First-principles data

infinite-layer CaCuO2 was studied in PBEsol+DMFT, where its maximum long-time d-shell magnetic moment in the paramagnetic phase equals 0.234 μB, its largest instantaneous d-electron local moment equals 0.792 μB and its m*/m_band equals 2.077. Within PBEsol+DMFT, the VMn2Zn(110) surface (P4/mmm) (4.1 Å thick layer) is found to have a maximum long-time d-shell magnetic moment in the paramagnetic phase of 1.886 μB, a largest instantaneous d-electron local moment of 2.683 μB and a m*/m_band of 3.333. Ba2SrCaSe4 (P2/m) was studied in r²SCAN, where its formation energy from the elements equals -2.34 eV per atom. Within PET-OMat-S (machine-learned potential), Ba4Cu3 (C2/m) is found to have a shear modulus (VRH average) of 8.09 GPa, a VRH-averaged elastic modulus E of 20.76 GPa, a Hill-averaged Poisson ratio of 0.283, a polycrystalline longitudinal elastic wave velocity vl of 2.414 km/s, a speed of sound (shear waves, polycrystal) of 1.328 km/s and a Debye temperature from elastic wave velocities of 130.8 K. Within GGA-PBEsol, a Ga(Ni) center in D011 NiAl3 (1/8 substitution) is found to have a substitution energy of 2.23 eV. Within GGA-PBEsol, a Zr(V) center in VSiSb (P4/nmm) (1/8 substitution) is found to have a substitution energy of -0.36 eV. Within r²SCAN, HfPdNiAl (P-6m2) is found to have a formation energy from the elements of -0.73 eV per atom. Within r2SCAN+SOC, the (010) surface of BaMg5Pt2 (Immm) (12.2 Å film) is found to have a workfunction of 3.15 eV. Within r²SCAN, a neutral Hf vacancy (site 3 of 4) in Hf4Zr4C7N (Cm) (48-atom cell) is found to have a mean radial displacement of the defect's first coordination shell (positive outward) of 0.133 Å and a maximum displacement of a host atom from its unrelaxed position of 0.138 Å. the Al2O3(001) surface (P21/c) (10.1 Å thick layer) was studied in HSE12s, where its EA equals 4.34 eV. As measured, Al2O3 (amorphous) has an electron affinity of 3 eV. Within HSE, the HgZn2Te3(010) surface (Imm2) (6.6 Å thick layer) is found to have an ionization potential of 5.49 eV. Within HSEsol, a neutral V(Ir) center in YIrGe (Pnma) (24-atom host supercell) is found to have a density of electronic states g(E) within roughly 0.4 eV on either side of the Fermi level of 0.334 states/eV per atom. A (110) surface slab of Al2SbBi (~9 Å thick) was studied in HSE, where its EA equals 3.85 eV. The (100) surface of CsPbBr3 (Cmcm) (8.9 Å film) was studied in GGA-PBEsol, where its computed lowest direct bandgap equals 2.611 eV. Within HSE06+D3(BJ), Sb substituting for Si in Si2SSe3 (Cm) (25% Sb) is found to have a computed largest gap near EF of 1.118 eV, a computed energy gap between occupied and unoccupied states of 0.689 eV, a net μ_spin per cell of 1 μB and a largest single-site spin moment (m_max) of 0.218 μB. the La5AuSn2(100) surface (Pbam) (12.1 Å thick layer) was studied in r2SCAN+SOC, where its density of electronic states g(E) within roughly 0.2 eV on either side of the Fermi level equals 0.897 states/eV per atom.